{"formula": "amorphous InGaZnO4", "case": "O atom (bonded to 2 In, 1 Ga and 1 Zn; 3.01 Å from the defect) at interstitial H (charge +1; as a hydroxyl; nearest metals Ga at 2.6 Å, In at 2.6 Å, Zn at 2.6 Å, Zn at 2.9 Å and Ga at 3.2 Å)", "xc": "HSE06 on r²SCAN geometries", "remark": "such values missed their lab check; a learned potential made the glass; includes a lasting rearrangement of the glass; the sign means little, as η is near 1", "NQCC C_Q for ¹⁷O [MHz]": 4.17}